Q: What does SCAN+rVV10 give for Bi substituting for Sb (next to 6 Te) in Sb4S3SeTe2 [Cm] (1 in 12)?
A: The substitutional energy is -0.05 eV.

Q: What does DFT-r2SCAN give for $\mathrm{V_{Y}}$ (q = 0) in BiF$_2$O$_2$Y [P$\bar{4}$m2] (24-atom cell)?
A: The total spin magnetic moment of the cell is 1 μ_B and the largest on-site spin moment is 0.208 μ_B.

Task: estimate the DFT-HSE06 result for Br$_2$InRb [C2/c] (remark: doubtful: it relaxed to a cell whose proportions differ from the given one's by over 8%).
Answer: average volume per atom 40.7 Å³ per atom

Task: estimate the GAM result for the (010) surface of ordered In$_{0.75}$Ga$_{0.25}$P$_{0.25}$Sb$_{0.75}$ [Cm] (8.8 Å film).
Answer: calculated E$_{gap}$ 1.00 eV

Task: estimate the DFT-PBEsol result for $\mathrm{In_{Pt}}$ (next to 3 Se and 3 Te) in a sheet of Pt$_3$Se$_4$Te$_2$ (1 in 9).
Answer: calculated max. energy gap near E$_F$ 0.715 eV and calculated HOMO-LUMO gap 0.000 eV

Task: estimate the DFT-r2SCAN result for the (100) surface of CoMn$_2$Ni [I$\bar{4}$m2] (7.0 Å film) (remark: doubtful).
Answer: surface energy σ 1.76 J/m^2

Q: What does DFT-HSE06 give for the (100) surface of Pd$_5$Se [C2/m] (11.5 Å film) (remark: doubtful: it includes the strain energy of another functional's geometry)?
A: The surface energy σ is 1.08 J/m^2.

Q: What does MACE-MPA-0 (machine-learned potential) give for LaYO2 [R-3m]?
A: The bulk modulus is 102 GPa.

Q: What does DFT-r2SCAN give for Co$_3$GeSi$_2$ [P$\bar{3}$m1]?
A: The ΔE$_f$ is -0.18 eV per atom.

Q: What does DFT-PBEsol give for $\mathrm{Rh_{Ti}}$ in L12 Ir$_3$Ti (1 in 8)?
A: The DOS near E$_F$ (about ±0.4 eV) is 0.735 states/eV per atom.

Task: estimate the optB88-vdW result for MoPd$_7$Rh [Fmm2].
Answer: DOS near E$_F$ (about ±0.4 eV) 1.003 states/eV per atom

Q: What does DFT-r2SCAN give for Pb$_3$SSe$_2$SnTe [C2/m] (remark: doubtful)?
A: The hole effective mass (harmonic mean over directions) is 0.160 m_e.

Q: What does DFT-r2SCAN give for the (100) surface of GaNi$_4$Ta [C2/m] (8.5 Å film)?
A: The mean nearest-neighbor separation is 2.467 Å, the extent of the slab's atomic coordinates along the surface normal is 6.669 Å and the shortest nearest-neighbor distance is 2.417 Å.

Q: What does r²SCAN+SOC give for $\mathrm{V_{C}}$ (q = 0) (site 3 of 3) in ordered Hf$_{0.6}$Ti$_{0.4}$C [Immm] (30-atom cell)?
A: The DOS near E$_F$ (about ±0.4 eV) is 0.167 states/eV per atom.

Q: What does DFT-HSE06 give for the (100) surface of ordered In$_{0.6}$Al$_{0.4}$P$_{0.8}$As$_{0.2}$ [C2] (13.6 Å film)?
A: The E$_{vac}$ − E$_{CBM}$ is 3.80 eV.

Q: What does DFT-HSE06 give for $\mathrm{O_{N}}$ (site 2 of 4) in N$_4$Si$_2$Sn [Cc] (1 in 16)?
A: The substitutional energy is -1.02 eV.